First-principles data

formula	symmetry	functional	free-carrier plasma frequency [eV]	v_F,rms [×10⁵ m/s]	resistivity–mean free path product (ρλ) [×10⁻¹⁶ Ω m²]	smallest principal plasma frequency [eV]	maximum plasma frequency [eV]	resistivity scaling figure of merit ρλ for the best axis [×10⁻¹⁶ Ω m²]
In₂Au₅Pd	Pbam	r2SCAN meta-GGA	6.75	9.44	10.6	6.73	6.79	10.5
V2Ru5Si	Pbam	r2SCAN meta-GGA	2.84	2.78	18.1	2.33	3.27	13.3
HfAuBa₂Se₅	Cmc2₁	r²SCAN+rVV10	1.39	3.35	90.8	0.34	2.25	37.6
PtMgCa₂O₆	P2₁/c	r2SCAN meta-GGA	1.50	1.69	40.1	1.44	1.58	36.9